At the LDA level, Ir on BO2-ended BaZrO3 at −1% strain, with Ti in its skin shows a dead-layer EOT of 0.370 Å of SiO₂ and a work of separation of 3.93 J m-2.